Calculated properties

Al1 In1 O3 (#12) | PBEsol | net magnetization 0.00 μB/atom
CdI2-type hafnium diselenide | r2SCAN+D4 | net magnetization 0.00 μB/atom
S1 Se1 Ta4 (#129) | LDA | net magnetization 0.00 μB/atom
B1 C1 P1 Si1 (#156) | r²SCAN | net magnetization 0.00 μB/atom
Cr5B4 (Immm) | r²SCAN | net magnetization 0.04 μB/atom
RhTe₂ (rhodium ditelluride) (#12) | r2SCAN+rVV10 | net magnetization 0.00 μB/atom
In1 Mg2 Sc7 Se2 Te14 Ti1 (#160) | r²SCAN | net magnetization 0.00 μB/atom
PdInSn (F-43m) | r²SCAN | net magnetization 0.00 μB/atom